First-principles data

At the HSE06 hybrid DFT level, Pt at the Ni position (Pt_Ni) in rhombohedral Ir1 Ni1 [R-3m] (1 out of 16) (remark: doubtful: it includes the strain energy of another functional's geometry) shows a substitutional energy of -0.06 eV.